CoNb3Se8 (Pmm2) was studied in r²SCAN+rVV10, where its C44 equals 11.9 GPa, its C55 equals 47.6 GPa and its C66 equals 11.9 GPa.
BiRe2O6 (C2/c) was studied in DFT-r2SCAN, where its C11 equals 293 GPa, its C12 equals 91.1 GPa, its C13 equals 57.5 GPa, its C22 equals 261 GPa, its C23 equals 179 GPa and its C33 equals 326 GPa.
Zn2GaV3O11 (P-1) was studied in DFT-r2SCAN, where its C24 equals -2.8 GPa, its C25 equals -4.6 GPa, its C26 equals -5.1 GPa, its C34 equals -7.4 GPa, its C35 equals 7.9 GPa and its C36 equals 1.4 GPa.
Ba2Y2O5 (P4/mmm) was studied in DFT-r2SCAN, where its C11 equals 141 GPa, its C12 equals 139 GPa, its C13 equals 58.3 GPa, its C33 equals 122 GPa, its C44 equals 34.4 GPa and its C66 equals 73.1 GPa.
Within r²SCAN+U, Y2TiVO6 (P21/c) is found to have a C46 of -2.3 GPa.
Mg3AgZn8 (R3m) was studied in DFT-r2SCAN, where its C11 equals 148 GPa, its C12 equals 54.5 GPa, its C13 equals 41.7 GPa, its C33 equals 159 GPa, its C44 equals 40.0 GPa and its C14 equals -12.5 GPa.
Ba2Au3Sn4As (P-4m2) was studied in DFT-r2SCAN, where its C11 equals 85.2 GPa, its C12 equals 49.2 GPa, its C13 equals 49.6 GPa, its C33 equals 91.1 GPa, its C44 equals 27.9 GPa and its C66 equals 18.1 GPa.
Within DFT-r2SCAN, Y5Ag (C2/m) is found to have a C46 of -4.0 GPa.
Within DFT-r2SCAN, Bi3NF6 (Pbcm) is found to have a C44 of 30.4 GPa, a C55 of 36.4 GPa and a C66 of 30.9 GPa.
Within DFT-r2SCAN, Ca3AuSn2 (P4/mmm) is found to have a C11 of 76.6 GPa, a C12 of 25.3 GPa, a C13 of 34.0 GPa, a C33 of 86.6 GPa, a C44 of 29.5 GPa and a C66 of 22.0 GPa.
Within r²SCAN+U, PdCrF6 (R-3) is found to have a C11 of 84.3 GPa, a C12 of 12.4 GPa, a C13 of 44.8 GPa, a C33 of 111 GPa, a C44 of 52.8 GPa and a C14 of -23.4 GPa.
ScHf3Ge4 (Pm) was studied in DFT-r2SCAN, where its C11 equals 249 GPa, its C12 equals 65.4 GPa, its C13 equals 78.4 GPa, its C22 equals 193 GPa, its C23 equals 103 GPa and its C33 equals 194 GPa.
Cs2TiO(P2O7) (P212121) was studied in DFT-r2SCAN, where its C44 equals 16.3 GPa, its C55 equals 11.6 GPa and its C66 equals 27.3 GPa.
Within DFT-r2SCAN, Sc3PtGaAl2Ge2 (Amm2) is found to have a C44 of 43.2 GPa, a C55 of 87.4 GPa and a C66 of 92.3 GPa.
Within DFT-r2SCAN, CoRh2Ir8 (C2/m) is found to have a C44 of 243 GPa, a C55 of 172 GPa, a C66 of 240 GPa, a C15 of -31.7 GPa, a C25 of -1.1 GPa and a C35 of 34.2 GPa.
Within DFT-r2SCAN, Sc6P3SeS2 (C2/m) is found to have a C44 of 92.7 GPa, a C55 of 60.9 GPa, a C66 of 57.4 GPa, a C15 of 17.5 GPa, a C25 of -7.9 GPa and a C35 of -5.4 GPa.
Within DFT-r2SCAN, Mg2FePd9 (P4/mmm) is found to have a C11 of 186 GPa, a C12 of 140 GPa, a C13 of 136 GPa, a C33 of 188 GPa, a C44 of 74.6 GPa and a C66 of 74.1 GPa.
B1 PuSb was studied in r²SCAN+rVV10, where its C11 equals 150 GPa, its C12 equals 8.7 GPa and its C44 equals 16.5 GPa.
Within DFT-r2SCAN, Sc3SnO (P4/mbm) is found to have a C11 of 217 GPa, a C12 of 47.2 GPa, a C13 of 75.3 GPa, a C33 of 123 GPa, a C44 of 45.5 GPa and a C66 of 61.3 GPa.
Within DFT-r2SCAN, Au2NbVS4 (P-6m2) is found to have a C11 of 138 GPa, a C12 of 29.3 GPa, a C13 of 68.5 GPa, a C33 of 407 GPa and a C44 of 27.2 GPa.
BaCrF4 (I4/mcm) was studied in r²SCAN+U, where its C11 equals 73.0 GPa, its C12 equals 48.3 GPa, its C13 equals 52.3 GPa, its C33 equals 104 GPa, its C44 equals 20.9 GPa and its C66 equals 24.2 GPa.
Ca5MgPd6 (Immm) was studied in DFT-r2SCAN, where its C11 equals 101 GPa, its C12 equals 53.1 GPa, its C13 equals 42.0 GPa, its C22 equals 91.7 GPa, its C23 equals 52.3 GPa and its C33 equals 96.9 GPa.
Within r²SCAN+U, CrTi2O5 (P-1) is found to have a C24 of -34.8 GPa, a C25 of -6.1 GPa, a C26 of 1.5 GPa, a C34 of 13.0 GPa, a C35 of 2.9 GPa and a C36 of 8.5 GPa.
Y4SnBiSe2 (P2/m) was studied in r²SCAN+rVV10, where its C11 equals 118 GPa, its C12 equals 37.3 GPa, its C13 equals 45.4 GPa, its C22 equals 117 GPa, its C23 equals 49.1 GPa and its C33 equals 109 GPa.
Within DFT-r2SCAN, YAgMo2O8 (P-1) is found to have a C44 of 31.9 GPa, a C55 of 41.0 GPa, a C66 of 40.9 GPa, a C14 of 0.9 GPa, a C15 of 7.8 GPa and a C16 of 38.1 GPa.
Sr8Ir2In (C2/m) was studied in DFT-r2SCAN (remark: elastically unstable), where its C44 equals 9.7 GPa, its C55 equals 16.9 GPa, its C66 equals 0.0 GPa, its C15 equals -2.1 GPa, its C25 equals -1.9 GPa and its C35 equals 0.4 GPa.
Within DFT-r2SCAN, γ-BaAlF5 is found to have a C44 of 30.2 GPa, a C55 of 24.9 GPa, a C66 of 21.6 GPa, a C15 of 0.1 GPa, a C25 of -0.3 GPa and a C35 of 1.8 GPa.
Lu3CuO6 (P-1) was studied in DFT-r2SCAN, where its C45 equals 7.5 GPa, its C46 equals -6.6 GPa and its C56 equals -11.2 GPa.
alpha-Y2Si2O7 was studied in DFT-r2SCAN, where its C11 equals 245 GPa, its C12 equals 83.7 GPa, its C13 equals 111 GPa, its C22 equals 270 GPa, its C23 equals 67.7 GPa and its C33 equals 217 GPa.
Within DFT-r2SCAN, CuVTe2 (P2_1/m) is found to have a C11 of 91.5 GPa, a C12 of 32.0 GPa, a C13 of 30.8 GPa, a C22 of 105 GPa, a C23 of 38.3 GPa and a C33 of 114 GPa.
Within DFT-r2SCAN, Y6Ag2Ge (P-62m) is found to have a C11 of 69.4 GPa, a C12 of 52.5 GPa, a C13 of 50.4 GPa, a C33 of 83.4 GPa and a C44 of 37.9 GPa.
SrCoIn4 (Pmma) was studied in DFT-r2SCAN, where its C11 equals 101 GPa, its C12 equals 37.9 GPa, its C13 equals 25.9 GPa, its C22 equals 84.5 GPa, its C23 equals 35.4 GPa and its C33 equals 80.6 GPa.